Computed values

Calculations on Ru at an Cu site in a-Cu50Ta50 (mean over sites) with PBEsol on r2SCAN geometries (remark: the same calculation in r2SCAN missed its lab check; a learned potential made the glass; only 2 sites gave a value; sites were chosen for an easy hop of the host's atom) yield an activation energy of the vacancy hop relative to that of Cu itself (difference in barriers minus vacancy binding) of 0.00 eV.
Calculations on Mg at an Cu site in a-Cu50Ta50 (mean over sites) with r2SCAN (remark: this method missed its lab check; a learned potential made the glass; only 1 site gave a value; sites were chosen for an easy hop of the host's atom) yield an activation energy of the vacancy hop relative to that of Cu itself (difference in barriers minus vacancy binding) of -0.32 eV.